Relaxed structures from a DFT study of a free-standing (-111) film of 6 cation layers cut from monoclinic (P21/c) ZrO2; bare, doped with 2 Dy for Zr and 1 O vacancy per 44 Å² cell

They can include metastable forms, forms that only their symmetry keeps from distorting, and reference structures, such as a clean host or a free molecule. Many lattices were held, and may come from another functional. Learned potentials proposed many of the starting structures, and made any amorphous part.

A film (2 Dy, 47 O and 22 Zr atoms), relaxed in r2SCAN+rVV10:
71
Lattice="6.7597 0 0 3.2553 6.5656 0 0 0 32" pbc="T T F"
O 8.551 4.429 7.006
O 5.564 3.56 7.442
O 0.291 0.202 7.54
O 3.394 2.386 7.897
Zr 3.561 4.515 7.889
O 4.03 0.008 8.173
Zr 5.407 1.603 8.157
Zr 2.077 0.895 8.437
Zr 7.179 4.506 8.432
O 7.372 2.344 8.952
O 5.172 5.468 9.151
O 2.374 4.609 9.502
O 5.151 1.907 10.128
O 2.363 1.171 10.516
O 6.923 4.3 10.738
Zr 7.132 2.105 11.064
O 0.174 0.05 11.195
Zr 5.399 5.674 11.3
Zr 8.878 5.051 11.492
O 4.086 4.132 11.636
Zr 3.865 2.101 11.762
O 7.367 6.467 12.074
O 1.893 3.009 12.272
O 5.816 2.225 12.638
O 5.178 6.13 13.328
O 9.118 5.311 13.705
O 3.637 1.88 13.907
Zr 7.128 6.23 14.231
O 6.925 4.19 14.351
Zr 2.129 3.298 14.492
Zr 5.62 2.623 14.65
O 7.579 1.731 14.777
Zr 3.874 6.258 14.908
O 4.118 4.043 15.235
O 5.388 0.61 15.437
O 5.83 6.365 15.827
O 1.919 3.714 16.484
O 5.869 2.901 16.867
O 3.638 6.034 17.07
Zr 3.894 3.825 17.379
O 3.68 1.783 17.537
Zr 5.638 0.88 17.66
Zr 2.365 0.218 17.834
O 7.584 5.883 17.959
Zr 7.367 3.842 18.076
O 0.859 1.631 18.413
O 5.389 4.767 18.611
O 2.578 3.955 18.947
O 5.443 1.261 19.675
O 2.608 0.496 20.072
O 7.145 3.619 20.23
Zr 7.366 1.409 20.592
O 3.703 5.931 20.755
Zr 2.383 4.351 20.927
Zr 5.643 5.042 20.863
O 4.326 3.459 21.068
Zr 4.144 1.438 21.268
O 7.649 5.785 21.508
O 2.115 2.357 21.807
O 6.11 1.591 22.202
O 5.54 5.277 22.938
O 2.567 4.595 23.071
O 3.816 1.124 23.35
Zr 7.541 5.538 23.612
Zr 2.344 2.542 23.956
Dy 5.78 1.976 24.343
O 7.302 3.674 24.433
Dy 3.977 5.47 24.472
O 1.207 1.08 24.684
O 3.956 3.277 24.994
O 8.767 6.404 24.958

A film (2 Dy, 47 O and 22 Zr atoms), relaxed in r2SCAN+rVV10:
71
Lattice="6.7597 0 0 3.2553 6.5656 0 0 0 32" pbc="T T F"
O 8.563 4.431 6.999
O 5.575 3.561 7.435
O 0.302 0.202 7.532
O 3.405 2.385 7.886
Zr 3.573 4.514 7.885
Zr 5.418 1.604 8.15
O 4.041 0.008 8.169
Zr 2.086 0.896 8.429
Zr 7.19 4.506 8.423
O 7.381 2.344 8.944
O 5.182 5.469 9.144
O 2.385 4.605 9.496
O 5.159 1.913 10.12
O 2.371 1.174 10.509
O 6.931 4.301 10.731
Zr 7.14 2.106 11.058
O 0.181 0.05 11.183
Zr 5.408 5.676 11.294
Zr 8.884 5.053 11.486
O 4.095 4.135 11.635
Zr 3.873 2.103 11.754
O 7.373 6.469 12.066
O 1.901 3.011 12.265
O 5.824 2.22 12.632
O 5.184 6.141 13.322
O 9.124 5.318 13.697
O 3.644 1.884 13.901
Zr 7.133 6.234 14.227
O 6.93 4.193 14.336
Zr 2.135 3.303 14.482
Zr 5.626 2.627 14.644
O 7.587 1.738 14.78
Zr 3.878 6.264 14.903
O 4.122 4.049 15.223
O 5.395 0.615 15.433
O 5.837 6.358 15.824
O 1.923 3.734 16.473
O 5.871 2.913 16.861
O 3.641 6.043 17.066
Zr 3.897 3.835 17.366
O 3.682 1.79 17.51
Zr 5.638 0.89 17.665
Zr 2.367 0.235 17.829
O 7.59 5.894 17.97
Zr 7.372 3.849 18.064
O 0.858 1.644 18.401
O 5.39 4.776 18.607
O 2.586 3.943 18.938
O 5.432 1.306 19.677
O 2.619 0.512 20.053
O 7.142 3.636 20.214
Zr 7.379 1.429 20.588
O 3.687 5.944 20.681
Zr 5.63 5.066 20.82
Zr 2.374 4.357 20.91
O 4.341 3.489 21.104
Zr 4.151 1.458 21.285
O 7.603 5.778 21.516
O 2.144 2.376 21.755
O 6.146 1.594 22.213
O 5.434 5.436 22.929
O 2.583 4.705 23.037
O 3.901 1.135 23.393
Zr 7.495 5.566 23.616
Dy 2.349 2.571 24.029
Zr 3.926 5.511 24.339
Dy 5.81 1.978 24.365
O 7.195 3.727 24.38
O 1.131 0.909 24.75
O 4.144 3.601 25.001
O 8.813 6.317 24.96

A film (2 Dy, 47 O and 22 Zr atoms), relaxed in r2SCAN+rVV10:
71
Lattice="6.7597 0 0 3.2553 6.5656 0 0 0 32" pbc="T T F"
O 8.575 4.439 7.007
O 5.58 3.595 7.449
O 0.31 0.258 7.544
Zr 3.575 4.571 7.9
O 3.415 2.466 8.029
O 4.016 0.06 8.069
Zr 5.421 1.647 8.171
Zr 7.193 4.564 8.427
Zr 2.092 0.935 8.452
O 7.39 2.392 8.978
O 5.194 5.516 9.158
O 9.117 4.779 9.487
O 5.187 1.847 10.153
O 2.382 1.181 10.54
O 6.944 4.334 10.741
Zr 7.146 2.131 11.084
O 0.211 0.09 11.326
Zr 5.423 5.695 11.322
O 4.078 4.143 11.525
Zr 8.898 5.073 11.501
Zr 3.892 2.129 11.776
O 7.392 6.481 12.12
O 1.915 3.037 12.283
O 5.816 2.374 12.639
O 5.23 5.957 13.374
O 9.135 5.271 13.738
O 3.671 1.867 13.906
Zr 7.153 6.206 14.262
Zr 2.155 3.26 14.508
O 7.565 1.679 14.602
O 6.98 4.189 14.601
Zr 5.647 2.587 14.692
Zr 3.899 6.236 14.932
O 4.135 4.006 15.297
O 5.414 0.583 15.485
O 2.576 0.002 15.815
O 2.011 3.303 16.543
O 5.871 2.757 16.921
O 3.683 5.968 17.065
Zr 3.9 3.711 17.439
Zr 2.387 0.17 17.846
Zr 5.688 0.739 17.773
O 7.556 5.769 17.752
O 3.82 1.707 18.032
Zr 7.432 3.738 18.078
O 0.82 1.557 18.51
O 5.421 4.719 18.594
O 2.572 4.076 18.901
O 5.739 0.367 19.935
O 2.448 0.311 20.023
O 7.136 3.502 20.184
Zr 0.695 1.354 20.725
Zr 5.644 4.889 20.734
O 4.298 3.515 20.994
Dy 2.323 4.584 21.034
Dy 4.1 1.331 21.278
O 2.119 2.364 21.871
O 7.152 5.565 21.959
O 4.217 6.039 21.957
O 6.102 1.807 22.248
O 2.439 4.625 23.274
O 3.89 1.156 23.514
Zr 2.405 2.64 23.896
Zr 7.434 5.619 24.046
Zr 4.01 5.735 24.108
Zr 5.822 2.046 24.21
O 1.053 1.181 24.342
O 7.245 3.554 24.428
O 4.232 3.434 24.631
O 5.74 0.015 24.983
O 5.751 5.677 24.993

A film (2 Dy, 47 O and 22 Zr atoms), relaxed in r2SCAN+rVV10:
71
Lattice="6.7597 0 0 3.2553 6.5656 0 0 0 31.9" pbc="T T F"
O 8.615 4.431 7.005
O 0.349 0.26 7.538
O 5.619 3.593 7.45
Zr 3.614 4.572 7.898
O 4.049 0.061 8.049
O 3.455 2.471 8.044
Zr 5.46 1.645 8.172
Zr 2.13 0.937 8.448
Zr 7.233 4.567 8.425
O 7.43 2.392 8.981
O 5.232 5.519 9.154
O 2.393 4.806 9.481
O 5.229 1.824 10.155
O 2.421 1.172 10.538
O 6.985 4.336 10.734
Zr 7.186 2.128 11.086
Zr 5.462 5.689 11.316
O 0.255 0.092 11.359
O 4.111 4.138 11.493
Zr 8.936 5.069 11.502
Zr 3.927 2.128 11.773
O 7.431 6.477 12.132
O 1.954 3.036 12.277
O 5.849 2.409 12.627
O 5.281 5.904 13.378
O 9.174 5.246 13.738
O 3.714 1.866 13.897
Zr 7.196 6.192 14.27
Zr 2.198 3.244 14.525
O 0.836 1.673 14.553
Zr 5.683 2.588 14.679
O 7.027 4.186 14.662
Zr 3.949 6.23 14.91
O 4.175 3.997 15.315
O 5.471 0.58 15.447
O 2.604 0.071 15.799
O 2.071 3.224 16.555
O 5.853 2.703 16.913
O 3.738 5.931 17.045
Zr 3.946 3.713 17.465
O 7.592 5.768 17.601
Zr 5.757 0.711 17.714
Zr 2.419 0.123 17.843
Zr 7.45 3.734 18.067
O 3.878 1.706 18.304
O 0.879 1.551 18.471
O 5.514 4.71 18.528
O 2.539 4.157 18.839
O 5.683 0.348 19.789
O 2.544 0.176 20.044
O 7.221 3.574 20.271
O 4.383 3.445 20.484
Zr 4.118 1.437 20.627
Dy 7.428 1.352 20.839
Zr 5.745 4.843 20.934
Dy 2.422 4.497 20.981
O 4.026 5.868 21.718
O 2.551 2.25 21.833
O 7.42 5.802 21.945
O 5.465 1.728 22.099
O 5.592 4.312 23.128
O 0.794 1.278 23.324
O 2.581 4.388 23.357
Zr 4.054 5.868 23.745
Zr 2.379 2.414 23.917
Zr 7.426 5.383 23.94
Zr 5.814 2.287 23.97
O 2.619 0.016 24.526
O 5.71 0.082 24.553
O 7.451 3.403 24.776
O 4.088 2.509 24.895

A film (2 Dy, 47 O and 22 Zr atoms), relaxed in r2SCAN+rVV10:
71
Lattice="6.7597 0 0 3.2553 6.5656 0 0 0 32" pbc="T T F"
O 8.561 4.459 6.994
O 5.568 3.613 7.434
O 0.296 0.273 7.529
Zr 3.562 4.586 7.886
O 3.402 2.479 8.001
O 4.007 0.075 8.065
Zr 5.409 1.664 8.155
Zr 2.08 0.953 8.436
Zr 7.18 4.579 8.413
O 7.378 2.408 8.96
O 5.181 5.533 9.143
O 9.108 4.78 9.476
O 5.173 1.877 10.136
O 2.371 1.203 10.523
O 6.931 4.352 10.727
Zr 7.136 2.149 11.067
O 0.197 0.108 11.295
Zr 5.41 5.716 11.308
O 4.07 4.163 11.528
Zr 8.886 5.092 11.487
Zr 3.88 2.146 11.76
O 7.38 6.501 12.101
O 1.903 3.056 12.268
O 5.808 2.376 12.626
O 5.215 6.003 13.354
O 9.123 5.301 13.722
O 3.658 1.889 13.892
Zr 7.14 6.232 14.246
Zr 2.147 3.287 14.489
O 7.561 1.71 14.612
O 6.966 4.213 14.556
Zr 5.64 2.614 14.673
Zr 3.882 6.263 14.919
O 4.131 4.031 15.267
O 5.403 0.617 15.469
O 5.814 6.565 15.802
O 1.999 3.385 16.521
O 5.866 2.813 16.918
O 3.66 5.976 17.045
Zr 3.903 3.753 17.407
O 7.549 5.776 17.711
Zr 2.379 0.191 17.825
Zr 5.652 0.771 17.753
O 3.775 1.732 17.885
Zr 7.447 3.765 18.065
O 0.813 1.543 18.444
O 5.405 4.754 18.618
O 2.595 4.119 18.9
O 5.511 0.491 19.929
O 2.626 0.325 20.052
O 7.199 3.575 20.193
Dy 0.686 1.341 20.713
Zr 5.688 4.871 20.712
O 4.391 3.306 20.857
Dy 2.375 4.492 21.043
Zr 4.112 1.309 21.336
O 2.264 2.351 21.901
O 7.218 5.594 21.938
O 4.253 5.818 21.983
O 5.958 1.703 22.322
O 2.406 4.559 23.317
O 3.827 1.079 23.485
Zr 2.368 2.579 23.926
Zr 7.408 5.556 24.034
Zr 3.985 5.663 24.119
O 1.012 1.103 24.326
Zr 5.769 1.973 24.263
O 7.193 3.482 24.403
O 4.177 3.331 24.696
O 5.724 5.595 24.996
O 8.941 6.518 25.006

A film (2 Dy, 47 O and 22 Zr atoms), relaxed in r2SCAN+rVV10:
71
Lattice="6.7597 0 0 3.2553 6.5656 0 0 0 31.9" pbc="T T F"
O 8.577 4.416 7.009
O 0.314 0.234 7.543
O 5.584 3.572 7.452
Zr 3.578 4.548 7.9
O 3.418 2.441 8.021
O 4.021 0.035 8.078
Zr 5.425 1.624 8.173
Zr 7.198 4.541 8.432
Zr 2.096 0.912 8.451
O 7.394 2.367 8.981
O 5.195 5.492 9.159
O 2.362 4.755 9.489
O 5.189 1.821 10.154
O 2.385 1.154 10.54
O 6.947 4.311 10.741
Zr 7.149 2.104 11.087
O 0.213 0.067 11.336
Zr 5.424 5.667 11.32
O 4.078 4.118 11.521
Zr 8.898 5.047 11.505
Zr 3.891 2.103 11.777
O 7.392 6.456 12.126
O 1.916 3.011 12.281
O 5.815 2.361 12.634
O 5.234 5.917 13.377
O 9.135 5.238 13.739
O 3.673 1.843 13.904
Zr 7.153 6.177 14.266
Zr 2.158 3.231 14.517
O 7.561 1.653 14.588
O 6.98 4.166 14.623
Zr 5.645 2.566 14.684
Zr 3.907 6.208 14.929
O 4.138 3.98 15.306
O 5.421 0.555 15.47
O 2.573 0.008 15.817
O 2.018 3.261 16.544
O 5.843 2.707 16.909
O 3.695 5.926 17.067
Zr 3.898 3.677 17.46
Zr 5.701 0.711 17.729
O 7.55 5.746 17.684
Zr 2.386 0.097 17.861
Zr 7.406 3.727 18.067
O 3.84 1.678 18.209
O 0.857 1.564 18.471
O 5.428 4.662 18.592
O 2.536 4.059 18.884
O 5.789 0.329 19.808
O 2.38 0.185 20.041
O 7.132 3.521 20.198
Zr 0.691 1.34 20.65
Dy 4.118 1.386 20.945
O 4.25 3.535 20.929
Zr 5.677 4.845 20.936
Dy 2.315 4.554 20.995
O 7.382 5.851 21.76
O 2.102 2.249 21.859
O 4.009 5.993 21.93
O 6.125 1.845 22.077
O 5.844 4.4 23.176
O 4.001 1.32 23.282
O 8.881 4.43 23.353
Zr 7.343 5.901 23.764
Zr 2.369 2.435 23.918
Zr 5.701 2.378 23.946
Zr 3.974 5.45 23.934
O 5.909 0.147 24.52
O 2.241 0.092 24.557
O 4.019 3.448 24.768
O 7.418 2.585 24.891

A film (2 Dy, 47 O and 22 Zr atoms), relaxed in r2SCAN+rVV10:
71
Lattice="6.7597 0 0 3.2553 6.5656 0 0 0 32" pbc="T T F"
O 8.579 4.447 6.991
O 5.583 3.601 7.432
O 0.312 0.26 7.528
Zr 3.579 4.574 7.885
O 3.418 2.468 8
O 4.022 0.063 8.06
Zr 5.423 1.652 8.154
Zr 2.095 0.941 8.432
Zr 7.198 4.566 8.41
O 7.393 2.397 8.958
O 5.197 5.522 9.14
O 2.365 4.769 9.474
O 5.187 1.867 10.134
O 2.385 1.191 10.519
O 6.946 4.34 10.725
Zr 7.15 2.139 11.066
O 0.212 0.096 11.293
Zr 5.426 5.704 11.301
O 4.085 4.153 11.524
Zr 8.901 5.08 11.487
Zr 3.892 2.137 11.758
O 7.395 6.492 12.096
O 1.917 3.044 12.266
O 5.821 2.364 12.623
O 5.23 5.99 13.349
O 9.14 5.287 13.72
O 3.67 1.881 13.89
Zr 7.155 6.222 14.238
Zr 2.158 3.276 14.501
O 6.977 4.203 14.541
O 7.574 1.698 14.618
Zr 5.649 2.612 14.667
Zr 3.905 6.247 14.91
O 4.141 4.018 15.281
O 5.415 0.603 15.454
O 5.837 6.548 15.8
O 1.994 3.398 16.53
O 5.888 2.788 16.897
O 3.682 5.979 17.034
Zr 3.908 3.752 17.435
Zr 5.677 0.786 17.685
O 7.568 5.793 17.733
Zr 2.396 0.144 17.831
O 3.777 1.734 17.913
Zr 7.441 3.773 18.081
O 0.841 1.524 18.463
O 5.442 4.716 18.59
O 2.579 4.174 18.909
O 5.597 0.635 19.834
O 2.518 0.379 20.083
O 7.223 3.393 20.19
Zr 0.666 1.321 20.638
O 4.197 3.243 20.879
Dy 5.669 4.804 20.906
Dy 2.311 4.322 21.086
Zr 4.123 1.311 21.168
O 7.484 5.815 21.814
O 3.904 5.879 21.925
O 2.083 2.132 21.99
O 6.108 1.804 22.142
O 4.015 1.257 23.314
O 5.85 4.349 23.317
O 8.866 4.331 23.454
Zr 7.354 5.808 23.807
Zr 3.961 5.379 23.943
Zr 2.355 2.323 24.048
Zr 5.709 2.327 24.032
O 2.214 0.081 24.556
O 5.909 0.082 24.563
O 4.008 3.353 24.84
O 7.403 2.521 25.009

A film (2 Dy, 47 O and 22 Zr atoms), relaxed in r2SCAN+rVV10:
71
Lattice="6.7597 0 0 3.2553 6.5656 0 0 0 32.4" pbc="T T F"
O 8.592 4.363 6.976
O 5.574 3.562 7.41
O 0.326 0.225 7.499
O 3.985 0.037 7.917
Zr 3.579 4.552 7.877
Zr 5.424 1.609 8.121
O 3.433 2.464 8.134
Zr 2.102 0.899 8.429
Zr 7.192 4.548 8.382
O 7.385 2.363 8.932
O 5.208 5.491 9.143
O 9.089 4.892 9.426
O 5.218 1.658 10.117
O 2.373 1.124 10.527
O 6.949 4.287 10.68
Zr 7.134 2.078 11.033
Zr 5.412 5.617 11.333
O 0.258 0.041 11.418
O 4.038 4.063 11.386
Zr 8.885 5.061 11.452
Zr 3.933 2.051 11.735
O 7.324 6.4 12.129
O 1.901 3.018 12.25
O 5.828 2.385 12.548
O 5.251 5.554 13.472
O 9.113 5.241 13.637
O 3.621 1.767 13.838
Zr 2.124 3.178 14.315
Zr 7.153 6.13 14.319
O 0.867 1.607 14.668
Dy 5.588 2.664 14.745
Zr 3.838 6.165 14.965
O 7.268 4.185 15.103
O 5.386 0.506 15.491
O 3.67 3.928 15.515
O 5.754 6.336 15.86
O 5.728 2.814 17.009
O 3.599 5.979 17.127
O 3.492 1.83 17.549
Zr 3.954 3.835 17.613
Zr 5.578 0.835 17.719
Zr 2.325 0.216 17.887
O 7.519 5.937 17.971
Dy 7.289 3.801 18.192
O 0.795 1.531 18.503
O 5.342 4.789 18.762
O 2.573 3.967 19.032
O 5.372 1.286 19.743
O 2.563 0.479 20.139
O 7.111 3.583 20.402
Zr 7.34 1.377 20.643
O 3.616 5.923 20.814
Zr 5.598 5.013 20.952
Zr 2.308 4.368 21.123
O 4.272 3.44 21.205
Zr 4.08 1.379 21.342
O 7.551 5.765 21.684
O 2.098 2.301 21.898
O 6.055 1.579 22.28
O 5.341 5.42 22.934
O 2.532 4.574 23.259
O 3.844 1.135 23.471
Zr 2.377 2.581 23.976
Zr 7.291 5.54 23.996
Zr 5.81 1.872 24.251
O 7.186 3.471 24.258
O 1.057 1.086 24.497
Zr 4.148 5.521 24.542
O 4.16 3.281 24.875
O 8.908 6.48 24.981
O 5.916 5.623 25.424

A film (2 Dy, 47 O and 22 Zr atoms), relaxed in r2SCAN+rVV10:
71
Lattice="6.7597 0 0 3.2553 6.5656 0 0 0 32.3" pbc="T T F"
O 8.698 4.314 7.014
O 5.656 3.542 7.412
O 0.421 0.216 7.493
O 4.053 0.042 7.841
Zr 3.672 4.536 7.928
Zr 5.528 1.586 8.116
O 3.538 2.48 8.288
Zr 2.192 0.887 8.414
Zr 7.276 4.542 8.39
O 7.483 2.361 8.939
O 5.314 5.481 9.133
O 9.146 5.013 9.444
O 5.358 1.559 10.101
O 2.401 1.055 10.509
O 7.046 4.253 10.688
Zr 7.238 2.043 11.065
O 4.111 4.073 11.268
Zr 5.527 5.586 11.346
Zr 8.953 5.018 11.475
Zr 3.992 2.071 11.623
O 0.389 0.003 11.77
O 7.442 6.486 12.034
O 2.03 2.993 12.2
O 5.86 2.39 12.474
O 5.629 5.238 13.423
O 3.72 1.811 13.77
O 8.803 5.068 13.756
Zr 7.226 6.367 14.227
Zr 2.312 3.164 14.501
O 0.936 1.794 14.59
Dy 5.681 2.717 14.635
Dy 3.917 6.169 14.796
O 4.043 3.97 15.328
O 5.435 0.636 15.424
O 5.953 6.317 15.782
O 8.531 3.774 16.392
O 5.859 2.937 16.935
O 3.675 6.052 17.077
O 3.645 1.808 17.439
Zr 3.872 3.862 17.434
Zr 5.654 0.9 17.618
Zr 2.369 0.244 17.801
O 7.588 5.928 17.996
Zr 7.358 3.88 18.081
O 0.863 1.659 18.386
O 5.387 4.797 18.612
O 2.552 3.939 18.968
O 5.427 1.346 19.639
O 2.594 0.536 20.009
O 7.133 3.642 20.244
Zr 7.379 1.44 20.523
O 3.646 5.973 20.638
Zr 5.622 5.063 20.806
Zr 2.337 4.435 21.004
O 4.311 3.5 21.11
Zr 4.118 1.44 21.217
O 7.575 5.817 21.556
O 2.125 2.366 21.772
O 6.094 1.62 22.16
O 5.357 5.525 22.789
O 2.566 4.645 23.138
O 3.874 1.204 23.34
Zr 2.408 2.648 23.848
Zr 7.318 5.609 23.857
Zr 5.836 1.941 24.128
O 7.207 3.54 24.088
O 1.089 1.166 24.405
Zr 4.176 5.597 24.405
O 4.192 3.348 24.744
O 8.935 6.549 24.849
O 5.948 5.678 25.286

A film (2 Dy, 47 O and 22 Zr atoms), relaxed in r2SCAN+rVV10:
71
Lattice="6.7597 0 0 3.2553 6.5656 0 0 0 32.6" pbc="T T F"
O 8.643 4.405 7.021
O 5.628 3.598 7.457
O 0.377 0.261 7.551
Zr 3.631 4.586 7.921
O 4.043 0.071 7.982
Zr 5.478 1.646 8.17
O 3.484 2.496 8.165
Zr 7.245 4.58 8.43
Zr 2.155 0.935 8.479
O 7.44 2.4 8.98
O 5.26 5.526 9.19
O 9.146 4.906 9.475
O 5.269 1.715 10.165
O 2.431 1.164 10.575
O 7.001 4.327 10.732
Zr 7.187 2.12 11.083
O 0.305 0.081 11.437
O 4.1 4.106 11.444
Zr 5.465 5.661 11.375
Zr 8.943 5.099 11.5
Zr 3.988 2.096 11.784
O 7.386 6.44 12.174
O 1.957 3.054 12.291
O 5.886 2.416 12.61
O 5.283 5.656 13.511
O 9.202 5.275 13.681
O 3.673 1.823 13.876
Zr 7.213 6.183 14.348
Zr 2.166 3.222 14.355
O 0.919 1.659 14.754
Dy 5.64 2.691 14.804
O 7.262 4.233 15.012
Zr 3.912 6.21 15.015
O 5.461 0.531 15.503
O 3.697 3.929 15.607
O 5.834 6.448 15.909
O 5.834 2.99 17.139
O 3.748 5.953 17.203
O 3.509 1.84 17.685
Zr 3.938 3.829 17.692
Dy 5.607 0.797 17.793
Zr 2.345 0.205 17.951
O 7.426 5.725 17.997
Zr 7.184 3.796 18.48
O 0.871 1.646 18.655
O 5.306 4.733 18.962
O 2.443 4.017 19.083
O 5.395 1.253 19.96
O 2.558 0.447 20.281
O 7.077 3.587 20.53
Zr 7.328 1.348 20.777
O 3.6 5.905 20.967
Zr 5.561 5.028 21.122
O 4.234 3.436 21.32
Zr 2.297 4.357 21.267
Zr 4.085 1.364 21.48
O 7.528 5.736 21.845
O 2.07 2.305 22.031
O 6.055 1.596 22.446
O 5.31 5.419 23.096
O 2.519 4.57 23.393
O 3.829 1.13 23.618
Zr 2.359 2.575 24.113
Zr 7.271 5.536 24.149
Zr 5.796 1.869 24.406
O 7.172 3.471 24.413
O 1.041 1.085 24.658
Zr 4.123 5.516 24.707
O 4.133 3.281 25.026
O 8.891 6.469 25.132
O 5.896 5.62 25.579
